DFT results

the gas-phase dissociative ionization e⁻ + PCl2(NCO) → PCl(NCO)⁺ + Cl + 2 e⁻ by CCSD(T)//ωB97X-D3(BJ) (remark: not checked against measurements) => thermochemical threshold energy at 0 K 11.42 eV
the gas-phase dissociative ionization e⁻ + Al(OMe) → Al⁺ + OCH3 + 2 e⁻ by B2GP-PLYP-D3(BJ)//ωB97X-D3(BJ) (remark: not checked against measurements) => thermochemical threshold energy at 0 K 10.93 eV
OH⁺ + ZnCl + 2e⁻ fragmentation channel of gas-phase ZnCl(OH) under electron impact by B2GP-PLYP-D3(BJ)//ωB97X-D3(BJ) (remark: not checked against measurements) => thermochemical threshold energy at 0 K 17.04 eV
the gas-phase dissociative electron attachment e⁻ + Ge(NH2)3 → Ge(NH2)2 + NH2⁻ by ωB97M-V//ωB97X-D3(BJ) (remark: not checked against measurements) => thermochemical threshold energy at 0 K 0.72 eV